thermal ALD sequence ScI3 → SiHCl3 → H2 for ScSi on ScSi(010) with mixed Sc/Si termination, axes c < a < b, doses: 10 Pa for 2 s then 100 Pa for 10 s then 100 Pa for 10 s, with 5 s purges by a mean-field microkinetic model on optB88-vdW//rev-vdW-DF2 (worse than guessing on published processes) (remark: this model missed its lab check; the model has no silicide that is richer in Si; some by-products' volatility is assumed; no growth of ScSi, with solid ScCl3 favoured; that may be false, as this functional puts deposition too far uphill) → net Sc growth per cycle (100 °C) 0.00 atoms/nm², net Sc growth per cycle (200 °C) 0.00 atoms/nm², net Sc growth per cycle (300 °C) 0.024 atoms/nm²